First-principles data

crystal & case & method & remark & result \\
\hline
hexafluoroacetylacetone (enol) adsorbed on α-cristobalite SiO2(101) with 4.9 Si-CH3 per nm² & intact molecule, surface coverage 0.61 nm^-2 & r²SCAN+rVV10 & - & adsorbate net charge from Bader analysis -0.03 e; adsorption-induced vacuum level shift -0.06 eV \\
non-crystalline InGaZnO4 carrying 6.9 OH per nm² of surface & N atom (in C11H24N3Zr; bonded to 2 C and Zr, and to Ga of the surface) of reacted ZrCp(NMe2)3 (turned into C11H24N3Zr (with H from the slab, on Ga and O)), adsorption density 0.86 nm⁻² & r²SCAN ΔSCF on r²SCAN+rVV10 geometries & its lab check passed, but had no case like this; one small patch, and a learned potential made the glass; the surface is metastable, as it has a lower form; other products may be lower & E_B(N 1s) (adsorbate-free surface E_vac = 0, calibrated to one experimental line) 403.68 eV \\